DFT results

Cd2ZnSSe2 in Imm2 was studied in AM05 (remark: without LO-TO splitting), where its highest zone-center phonon frequency equals 274 cm⁻¹.
K₂HfTeO₆ in Fm3̄m (under uniaxial strain of -2.4% in the [001] direction) was studied in DFT (PBEsol), where its lowest optical phonon at the zone centre (negative if imaginary) equals 105.5 cm⁻¹, its mean electronic relative permittivity equals 4.201, its long-wavelength refractive index (mean over directions) equals 2.050 and its birefringence (extraordinary less ordinary index) equals -0.011.
CuAsS in Pmn2₁ was studied in SevenNet-l3i5 (machine-learned potential) (remark: without LO-TO splitting), where its highest zone-center phonon frequency equals 312 cm⁻¹.
Within PET-OMat-S (machine-learned potential), MgRh₅ in P6̄2m is found to have a formation energy of -0.11 eV per atom.